First-principles data

According to r²SCAN+rVV10, a surface Si atom (bonded to 3 Ge, and to Hf of the adsorbate; 0.2 Å above the adsorbate-free surface's top heavy atom) beside the adsorbed product of the step Si-H* + Hf(NEtMe)4 → Si-Hf(NEtMe)3* + HNEtMe on Si0.5Ge0.5(100)-(2×1) slab whose dimer atoms each carry one H (at a coverage of 0.82/nm²) (remark: one random arrangement of the alloy; the product may have lower forms) has a shortest bond length Si-Ge of 2.41 Å, a longest bond length Si-Ge of 2.47 Å and a bond length Si-Hf (to the adsorbate) of 2.78 Å.